Task: estimate the DFT (PBE) result for YSc2InN4 [R3m] (-0.75% biaxial strain in the (0001) plane).
Answer: electron effective mass 0.41 electron masses

Task: estimate the PET-OMat-S (machine-learned potential) result for Sb2S2Te [I4/mmm, No. 139] (external pressure of 8 GPa).
Answer: volume 23 Å³ per atom

Task: estimate the PET-OMat-S (machine-learned potential) result for rock-salt hafnium(IV) carbide [Fm-3m, No. 225] (-2.4% equibiaxial strain in (001)).
Answer: lowest optical phonon at the zone centre (negative if imaginary) 341.4 cm⁻¹

Task: estimate the PBE+U result for LiFeAlF6 [P321, No. 150].
Answer: volume 11 Å³ per atom

Q: What does optB86b-vdW give for ScNbSe4 [P-6m2, No. 187]?
A: The density of states within about 0.2 eV of the Fermi level is 1.033 states/eV per atom.

Q: What does DFT (PBEsol) give for ordered AlP0.5As0.5 [R3m, No. 160]?
A: The transverse speed of sound in a polycrystal is 3.724 km/s and the elastic Debye temperature is 442.8 K.

Task: estimate the RPBE result for AuCu6 [R-3m, No. 166].
Answer: formation energy 0.1 eV per atom

Q: What does DFT (PBEsol) give for Ba2TiSnO6 [P4/mmm, No. 123] (with the lattice vectors of Pb2TiSnO6)?
A: The mean distance to the nearest neighbour is 2.150 Å and the mean distance from the Ba site to its first shell of neighbours is 2.835 Å.

Task: estimate the DFT (PBEsol) result for HfNiGe5 [P4/mmm, No. 123].
Answer: volume 17 Å³ per atom

Task: estimate the PBE+U result for CsVAs2O8 [C2/m, No. 12].
Answer: largest spin moment on one atom 0.000 μB

Q: What does PET-OMat-S (machine-learned potential) give for Cu2ZnPbS4 [I-4]?
A: The formation energy is -0.4 eV per atom.

Task: estimate the GW (G₀W₀@PBE) result for RbPb2PBr2 [P-6m2] (-1% biaxial strain in the (0001) plane).
Answer: theoretical smallest direct gap 0.735 eV